r2SCAN run on cubic TiN in Fm3̄m, No. 225, (100) cleavage with C occupying interstitial sites on the fracture plane, C sheet, 2.79 per nm² or 1 per 4 primitive cells of the plane, charge-balanced cell, separation between atomic planes 2.12 Å apart, outermost atoms Ti and N on either side (remark: not checked against measurements; on the face the guest exchanges with a host atom) finished: change in relaxed work of separation per C atom (bulk-to-surface segregation energy, negative if embrittling) = -3.81 eV, relative change in relaxed work of separation with respect to the pure crystal = -57.6 %, relaxed work of separation W_sep (both surfaces combined) = 1.255 J/m^2